DFT results

With r²SCAN+rVV10, we obtain for TiP₂Se₆ (space group #146) (300 K) a phonon thermal conductivity in the a direction inside one 100 nm grain of 3.2 W/m·K, a single-grain lattice thermal conductivity κl (b axis, 100 nm grain) of 3.2 W/m·K and a lattice contribution to the thermal conductivity along c within one grain of size 100 nm of 0.61 W/m·K.
Calculations on Na2ReO3 (space group P63/mcm) with r²SCAN yield a √⟨u²⟩ per Cartesian component for Na at 298 K of 0.108 Å, a √⟨u²⟩ per Cartesian component for Re at 298 K of 0.072 Å and a √⟨u²⟩ per Cartesian component for O at 298 K of 0.098 Å.
With r²SCAN+rVV10, we obtain for Sr₂Ca₂Bi₂O (space group #139) a √⟨u²⟩ per Cartesian component for Sr at 298 K of 0.103 Å, a √⟨u²⟩ per Cartesian component for Ca at 298 K of 0.094 Å, a √⟨u²⟩ per Cartesian component for Bi at 298 K of 0.091 Å and a √⟨u²⟩ per Cartesian component for O at 298 K of 0.107 Å.
Calculations on Gd₃NbO₇ (space group #2) (300 K) with r²SCAN yield an ω at 50% κph accumulation of 48 cm^-1 and an ω at 90% κph accumulation of 244 cm^-1.
With r²SCAN, we obtain for MgAu₂F₈ (space group #14) a closest Au–F contact distance of 1.90 Å and a closest Mg–F contact distance of 1.98 Å.
With r²SCAN + spin-orbit coupling, we obtain for holes in NbAs₂ (space group #12) (remark: The undoped crystal's own electrons and holes change the coefficient by 10 μV/K or more up to 10²⁰ per cm³ at 300 K, up to 10²¹ at 600 K and up to 10²¹ at 900 K, and the second set's often at heavier doping and lower temperature too. Those values, of which some even have their sign reversed, hang on the overlap, and on giving electrons and holes the same relaxation time. r2SCAN can close a real gap. HSE06 gives these bands no gap) a Seebeck coefficient (1e+18 cm⁻³ doping, 300 K) of 2 μV/K, a Seebeck coefficient (1e+19 cm⁻³ doping, 300 K) of 4 μV/K, a Seebeck coefficient (1e+20 cm⁻³ doping, 300 K) of 22 μV/K and a Seebeck coefficient (1e+21 cm⁻³ doping, 300 K) of 35 μV/K.
Calculations on Ba₂MoO₅ (space group #33) with r²SCAN yield a cV(298 K) of 0.357 J/g·K.
With r²SCAN+U + spin-orbit coupling, we obtain for n-type carriers in MgNiO₃ (space group #148) (remark: The electrons are so heavy that they may hop rather than move in bands, which the calculation assumes) a Seebeck coefficient (1e+18 cm⁻³ doping, 900 K) of -903 μV/K, a Seebeck coefficient (1e+19 cm⁻³ doping, 900 K) of -708 μV/K, a Seebeck coefficient (1e+20 cm⁻³ doping, 900 K) of -510 μV/K and a Seebeck coefficient (1e+21 cm⁻³ doping, 900 K) of -311 μV/K.
Calculations on Sr₃Ge₂O₇ (space group #139) (300 K) with r²SCAN yield a frequency at 50% cumulative lattice thermal conductivity for 100 nm grains of 110 cm^-1 and a frequency at 90% cumulative lattice thermal conductivity for 100 nm grains of 357 cm^-1.
With r²SCAN, we obtain for KTb₂CuS₄ (space group #63) (600 K) a phonon thermal conductivity in the a direction inside one 100 nm grain of 1.8 W/m·K, a single-grain lattice thermal conductivity κl (b axis, 100 nm grain) of 0.78 W/m·K and a lattice contribution to the thermal conductivity along c within one grain of size 100 nm of 0.95 W/m·K.
Calculations on Cu₂MgSiSe₂S₂ (space group #5) (600 K) with r²SCAN yield a frequency at 50% cumulative lattice thermal conductivity for 100 nm grains of 42 cm^-1 and a frequency at 90% cumulative lattice thermal conductivity for 100 nm grains of 95 cm^-1.
Calculations on Rb₂NaVF₆ (space group #166) with r²SCAN+U yield an E_hull of 0.0 meV/atom and a theoretical density of 3.96 g/cm3. Measurements on Rb2NaVF6 (elpasolite, Fm-3m) find a density of 3.92 g/cm³ (powder).
Calculations on n-type carriers in Cu₂CdSiSe₄ (space group #121) with r²SCAN + spin-orbit coupling (remark: The undoped crystal's own electrons and holes change the coefficient by 10 μV/K or more up to 10¹⁸ per cm³ at 900 K, and the second set's often at heavier doping and lower temperature too. Those values hang on the gap, and on giving electrons and holes the same relaxation time. r2SCAN usually makes a gap too narrow. HSE06 gives these bands a gap of 1.45 eV) yield a Seebeck coefficient (1e+18 cm⁻³ doping, 900 K) of -330 μV/K, a Seebeck coefficient (1e+19 cm⁻³ doping, 900 K) of -192 μV/K and a Seebeck coefficient (1e+20 cm⁻³ doping, 900 K) of -86 μV/K.
Calculations on the Pb 4f7/2 level in Pb₃SnTe₄ (space group #123) with HSE yield a VBM-referenced binding energy (BE) of 136.21 eV.
Calculations on Ba₆Fe₈S₁₅ (space group #87) with r²SCAN and PBEsol+U yield a total (electronic + ionic) dielectric constant of 27.
With r²SCAN + spin-orbit coupling, we obtain for electrons in rock-salt GaN (space group Fm-3m) (remark: The undoped crystal's own electrons and holes change the coefficient by 10 μV/K or more up to 10¹⁸ per cm³ at 900 K, and the second set's often at heavier doping and lower temperature too. Those values hang on the gap, and on giving electrons and holes the same relaxation time. r2SCAN usually makes a gap too narrow. HSE06 gives these bands a gap of 1.90 eV) a Seebeck coefficient (1e+18 cm⁻³ doping, 300 K) of -414 μV/K, a Seebeck coefficient (1e+19 cm⁻³ doping, 300 K) of -222 μV/K and a Seebeck coefficient (1e+20 cm⁻³ doping, 300 K) of -73 μV/K.
With HSE06 + spin-orbit coupling, we obtain for holes in RbSn₂Br₅ (space group #140) a maximum PF/τ at 300 K of 13 ×10¹⁰ W/(m K² s), a maximum PF/τ at 600 K of 21 ×10¹⁰ W/(m K² s) and a maximum PF/τ at 900 K of 23 ×10¹⁰ W/(m K² s).
With r²SCAN+rVV10, we obtain for KNaSe (space group Pnma) (at 300 K) a lattice thermal conductivity of 1.8 W/m·K, a lattice thermal conductivity κ_pure of isotopically pure material of 1.8 W/m·K, a lattice contribution to the thermal conductivity with 100 nm grains of 1.5 W/m·K, a lattice heat diffusivity of 1.2 mm²/s, a constant-volume heat capacity of 1.46 MJ/(m³ K) and an anharmonic phonon line width in % of frequency (heat-capacity-weighted average) of 2.3.
With HSE06 + spin-orbit coupling, we obtain for holes in Ag₂GeO₃ (space group #36) a Seebeck coefficient (1e+18 cm⁻³ doping, 600 K) of 722 μV/K, a Seebeck coefficient (1e+19 cm⁻³ doping, 600 K) of 524 μV/K, a Seebeck coefficient (1e+20 cm⁻³ doping, 600 K) of 330 μV/K and a Seebeck coefficient (1e+21 cm⁻³ doping, 600 K) of 164 μV/K.
Calculations on CaMnFeF6 (space group P42nm) (at 300 K) with r²SCAN+U yield a median mean free path of heat carriers of 7.5 nm, a median vg (heat carriers) of 2.7 km s⁻¹ and a median phonon scattering time for heat-carrying modes of 2.5 ps.
Calculations on 4H-Ag (space group P63/mmc) with r²SCAN yield a pressure derivative of the highest mode frequency of 4.5 cm-1/GPa, a mode Grüneisen parameter of the highest-frequency phonon of 2.80, a minimum phonon Gruneisen parameter with a low-frequency cutoff of 50 cm-1 of 2.1 and an incompressibility of 103 GPa. Experiment gives Ag (Fm-3m) a bulk modulus of 105 GPa.
Calculations on LiCrBr₄ (space group #10) (300 K) with r²SCAN+U+rVV10 yield a median group velocity of heat-carrying phonons along the direction of highest thermal conductivity of 1.7 km s⁻¹ and a median lifetime of phonons carrying heat along the best-conducting direction of 6.5 ps.
With HSE06 + spin-orbit coupling, we obtain for holes in Lu(SeO₃)F (space group #11) a maximum PF/τ at 300 K of 16 ×10¹⁰ W/(m K² s), a maximum PF/τ at 600 K of 32 ×10¹⁰ W/(m K² s) and a maximum PF/τ at 900 K of 44 ×10¹⁰ W/(m K² s).
With r²SCAN, we obtain for CoSi₃P₃ (space group #4) a second-order elastic constant C11 of 291 GPa, a second-order elastic constant C12 of 27.5 GPa, a second-order elastic constant C13 of 61.2 GPa, a second-order elastic constant C22 of 301 GPa, a second-order elastic constant C23 of 36.8 GPa and a second-order elastic constant C33 of 299 GPa.